Calculated properties

compound & symmetry & method & result \\
\hline
ZnNi₈Si₂ & C2/m, monoclinic & r²SCAN & ε_2 at 0.5 eV excluding the intraband (Drude) term 88; ε_2 at 0.75 eV excluding the intraband (Drude) term 53; ε_2 at 1 eV excluding the intraband (Drude) term 38; ε_2 at 1.25 eV excluding the intraband (Drude) term 30; ε_2 at 1.5 eV excluding the intraband (Drude) term 24; ε_2 at 2 eV excluding the intraband (Drude) term 16 \\
Ga₂Ag₂MgCa & P3̄m1, trigonal & r²SCAN & ε_2 at 0.5 eV excluding the intraband (Drude) term 46; ε_2 at 0.75 eV excluding the intraband (Drude) term 37; ε_2 at 1 eV excluding the intraband (Drude) term 28; ε_2 at 1.25 eV excluding the intraband (Drude) term 19; ε_2 at 1.5 eV excluding the intraband (Drude) term 22; ε_2 at 2 eV excluding the intraband (Drude) term 11 \\
Ag₃Mg₂Sr & P6/mmm, hexagonal & r²SCAN & ε_2 at 3 eV excluding the intraband (Drude) term 4.3; ε_2 at 5 eV excluding the intraband (Drude) term 3.4 \\
Ac₃As₂Se & Immm, orthorhombic & r2SCAN+rVV10 & ε_2 at 3 eV excluding the intraband (Drude) term 4.7; ε_2 at 5 eV excluding the intraband (Drude) term 8.8 \\
CaFe4As3 & Pnma & r²SCAN & ε_2 at 3 eV excluding the intraband (Drude) term 9.1; ε_2 at 5 eV excluding the intraband (Drude) term 8.1 \\
YMgPdGa & F-43m & r²SCAN & ε_2 at 3 eV excluding the intraband (Drude) term 13; ε_2 at 5 eV excluding the intraband (Drude) term 7.8 \\
RhZr₆Te₂ & P6̄2m, hexagonal & r²SCAN & ε_2 at 0.5 eV excluding the intraband (Drude) term 44; ε_2 at 0.75 eV excluding the intraband (Drude) term 47; ε_2 at 1 eV excluding the intraband (Drude) term 31; ε_2 at 1.25 eV excluding the intraband (Drude) term 38; ε_2 at 1.5 eV excluding the intraband (Drude) term 32; ε_2 at 2 eV excluding the intraband (Drude) term 24 \\
CuPtSi & F4̄3m, cubic & r²SCAN & ε_2 at 3 eV excluding the intraband (Drude) term 3.6; ε_2 at 5 eV excluding the intraband (Drude) term 7.3 \\